Simulation summary

bismuth oxyselenide (Bi2O2Se) (I4/mmm) (-0.8% uniaxial strain along [001]) was studied in GGA-PBEsol, where its lowest optical-branch frequency at the BZ center (negative for an imaginary mode) equals 55.61 cm-1.
Within GGA-PBE, Co3 Ir1 Si4 (R3) (-3% biaxial strain in the (0001) plane) is found to have a lowest optical-branch frequency at the BZ center (negative for an imaginary mode) of 144.8 cm-1.
MnPdCoPt5 (Pmm2) was studied in PET-OMat-S (machine-learned potential), where its lowest optical-branch frequency at the BZ center (negative for an imaginary mode) equals 71.10 cm-1.
Cd2 Hf1 O6 Ti1 (I4/m) was studied in SevenNet-0 (machine-learned potential), where its lowest optical-branch frequency at the BZ center (negative for an imaginary mode) equals -177.9 cm-1.
Ni1 Pt2 Ru1 (P4/mmm) (-3.6% uniaxial strain along [110]) was studied in GGA-PBE, where its lowest optical-branch frequency at the BZ center (negative for an imaginary mode) equals 101.4 cm-1.
Within PET-MAD-S 1.6+D3(BJ) (machine-learned potential), Mg7 S4 Se3 (R3m) is found to have a lowest optical-branch frequency at the BZ center (negative for an imaginary mode) of 31.72 cm-1.
Within MACE-MPA-0 (machine-learned potential), Cu2 Ga1 In1 O4 (C2/m) is found to have a lowest optical-branch frequency at the BZ center (negative for an imaginary mode) of 83.59 cm-1.
C1 Si9 (I-4) was studied in PET-OMat-S (machine-learned potential), where its lowest optical-branch frequency at the BZ center (negative for an imaginary mode) equals 181.0 cm-1.
Within GGA-PBE, Cd2 Hg1 S2 Se1 (P3m1) is found to have a lowest optical-branch frequency at the BZ center (negative for an imaginary mode) of 25.99 cm-1.
Within GGA-PBEsol, Na1 P1 Sr1 (P-62m) (+1% biaxial strain in the (0001) plane) is found to have a lowest optical-branch frequency at the BZ center (negative for an imaginary mode) of 90.32 cm-1.
Within MACE-MPA-0 (machine-learned potential), InAlAsSb (P-4m2) is found to have a lowest optical-branch frequency at the BZ center (negative for an imaginary mode) of 47.12 cm-1.
Within GGA-PBEsol, Se1 Sn3 Te2 (P-3m1) (at 8 GPa) is found to have a lowest optical-branch frequency at the BZ center (negative for an imaginary mode) of 79.55 cm-1.
Within SevenNet-l3i5 (machine-learned potential), S1 Sc1 Se1 Tl1 (R3m) is found to have a lowest optical-branch frequency at the BZ center (negative for an imaginary mode) of 40.56 cm-1.
beta-tridymite silica was studied in RPBE, where its lowest optical-branch frequency at the BZ center (negative for an imaginary mode) equals -113.7 cm-1.
Within r²SCAN, spinel Y2CdS4 (Fd-3m) (-3% biaxial strain in the (001) plane) is found to have a lowest optical-branch frequency at the BZ center (negative for an imaginary mode) of 54.18 cm-1, a mean electronic dielectric constant ε∞ of 5.613 and a n∞ (orientational average) of 2.369.
O6 Pb2 Ru1 Zr1 (I4mm) was studied in MACE-MPA-0 (machine-learned potential), where its lowest optical-branch frequency at the BZ center (negative for an imaginary mode) equals -105.0 cm-1.
rock salt lead telluride (Fm-3m) (+0.5% uniaxial strain along [001]) was studied in GGA-PBE, where its lowest optical-branch frequency at the BZ center (negative for an imaginary mode) equals 15.41 cm-1.
A sheet of ZrS2 was studied in PET-OMAD-S (machine-learned potential), where its lowest optical-branch frequency at the BZ center (negative for an imaginary mode) equals 149.3 cm-1.
Within GGA-PBE, Au1 Sb1 Sn2 (P-3m1) is found to have a lowest optical-branch frequency at the BZ center (negative for an imaginary mode) of 51.92 cm-1.
Within SevenNet-l3i5 (machine-learned potential), As2 C1 Sc2 Sr2 (P-6m2) is found to have a lowest optical-branch frequency at the BZ center (negative for an imaginary mode) of 53.37 cm-1.
Within MACE-MPA-0 (machine-learned potential), 2H-copper indium oxide (P63/mmc) is found to have a lowest optical-branch frequency at the BZ center (negative for an imaginary mode) of 32.96 cm-1.
LuAlZr2O7 (Imma) was studied in GGA-PBEsol, where its lowest optical-branch frequency at the BZ center (negative for an imaginary mode) equals -276.8 cm-1.
Within GGA-PBE, a sheet of WTe2 (-0.8% biaxial strain in its plane) is found to have a lowest optical-branch frequency at the BZ center (negative for an imaginary mode) of 119.1 cm-1.
Within MACE-MPA-0 (machine-learned potential), Co4 Fe7 Ni3 (P4mm) is found to have a lowest optical-branch frequency at the BZ center (negative for an imaginary mode) of 64.48 cm-1.